Computed values

MgO4S [Cmcm], under uniaxial strain of -0.75% in the [010] direction / r2SCAN / hole effective mass (harmonic mean over directions): 2.098 m₀ / strain energy: 0.367 meV atom⁻¹ / uniaxial stress (+ tensile, − compressive): -0.978 GPa
rock-salt PbTe [Fm-3m] / GW (G0W0@PBE) / calculated band gap: 0.96 eV [expt.: band gap = 0.32 eV (298 K)]
ordered Ga0.75Al0.25As [P3m1], under uniaxial strain of -0.75% in the [0001] direction / GFN1-xTB (tight binding) / cell volume per atom: 23.3 Å³/atom
Ba2O6TiZr [Pmm2], strained +0.75% in shear between [001] and [100] / PBE (remark: doubtful: the cells may differ in a second way, such as a distortion that only some of them made, so their differences needn't come from the stated change) / hole effective mass (harmonic mean over directions): 1.299 m₀ / strain energy: -5.281 meV atom⁻¹ / stress in shear: 0.059 GPa
Ga4O10SiSn [Amm2], fixed Al4SnSiO10 cell / PBEsol (remark: without LO-TO splitting) / maximum zone-center phonon frequency (no LO-TO splitting): 957 cm^-1
zinc-blende CdSe / LDA / calculated band gap: 0.42 eV [expt.: band gap = 1.67 eV (zincblende)]
O6PbSr2Ti [Amm2] / PBEsol / hole effective mass (harmonic mean over directions): 1.363 m₀
EuIn2Ir4Si4 [I-42m] / PBE+U / heat of formation: -0.65 eV atom⁻¹
BaK2MgO8P2 [P-3m1], -0.5% isotropic strain within the (0001) plane / HSE06@PBE / calculated band gap: 7.37 eV
SSe2Zn3 [Cmc21], -3% isotropic strain within the (100) plane / r2SCAN / maximum distance from S to its first-shell neighbors: 2.323 Å / (100) out-of-plane strain: 2.779 %
ordered Ga0.5Al0.5N [P3m1], strained +4.5% in shear between [0001] and [1-100] / HSE06@PBE / calculated band gap: 3.79 eV
Al4CuPt [P4/mmm] / LDA / near-Fermi-level density of states (DOS, window half-width ≈ 0.2 eV): 0.360 states/eV per atom